DFT results

Compound; Space group; System; Method; Remark; Result
hydroxylated m-HfO2(-111) slab with 2.3 singly coordinated and 2.3 bridge-bonded OH groups per nm² of surface; -; "surface Hf atom (bonded to 6 O, and to O of the adsorbate; 1.6 Å below the adsorbate-free surface's top heavy atom) beside intact adsorbed (3-aminopropyl)triethoxysilane, areal coverage of 0.76 per square nanometer"; r2SCAN on r2SCAN+rVV10 geometries; "partly dissociated, with a bond stretched by over 18%; a bond of the surface opens"; "Bader charge of Hf (ground state) 2.67 e; Bader charge of Hf (with the core hole, counting its charge) 2.81 e"
ordered Hf0.5Zr0.5O2; Pc, No. 7; F incorporated on the O sublattice next to Mg incorporated on the Hf sublattice, polar orthorhombic polymorph, (001) planes occupied alternately by hafnium and zirconium, defect of net charge -1 at the oxygen position 2.04 to 2.13 Å from 2 Hf and 2.17 Å from 1 Zr; DFT (r2SCAN); -; "Bader charge of Hf (one atom 3.0 Å from the defect's centre) 2.66 e; Bader charge of O (mean over 3 atoms 3.2 Å from the defect's centre) -1.33 e; Bader charge of O (one atom 3.4 Å from the defect's centre) -1.34 e; Bader charge of Zr (one atom 3.4 Å from the defect's centre) 2.65 e; Bader charge of O (mean over 2 atoms 3.5 Å from the defect's centre) -1.34 e; Bader charge of Hf (one atom 3.8 Å from the defect's centre) 2.65 e"